Computed values

A Pd-for-Sn substitution (Pd<sub>Sn</sub>) in delta-AuSn (space group P6<sub>3</sub>/mmc) (x_Pd = 12.5%) was studied in r2SCAN meta-GGA, where its density of states within about 0.4 eV of the Fermi energy equals 0.375 states/eV per atom.
Within TM, a Pb-for-Ge substitution (Pb<sub>Ge</sub>) in Ti<sub>5</sub>Ge<sub>3</sub> (space group P6<sub>3</sub>/mcm) (1 in every 12 substituted) is found to have a density of states within about 0.4 eV of the Fermi energy of 0.754 states/eV per atom.
TaVCo (space group P4/nbm) was studied in TM, where its density of states within about 0.4 eV of the Fermi energy equals 1.081 states/eV per atom.
Within r2SCAN+SOC, a Ca-for-Mg substitution (Ca<sub>Mg</sub>) in MgLaY (space group I4mm) (1 in every 9 substituted) is found to have a density of states within about 0.4 eV of the Fermi energy of 1.145 states/eV per atom.
Within DFT-LDA, a N-for-C substitution (N<sub>C</sub>) in Y<sub>5</sub>C (space group R-3m) (1 in every 4 substituted) is found to have a density of states within about 0.4 eV of the Fermi energy of 1.223 states/eV per atom.
Within rMS-RPBEl, MoWPt4 (space group P6/mmm) is found to have a density of states within about 0.4 eV of the Fermi energy of 0.753 states/eV per atom.
Within r2SCAN+SOC, a neutral native Sc interstitial (Sc<sub>i</sub>) in ScPtGe (space group Pnma) (24-atom supercell) (remark: doubtful: the cell, or its vacuum, may be too small for this result) is found to have a density of states within about 0.4 eV of the Fermi energy of 0.356 states/eV per atom.
CaZnIn<sub>5</sub> (space group P4/mmm) was studied in WC, where its density of states within about 0.4 eV of the Fermi energy equals 0.422 states/eV per atom.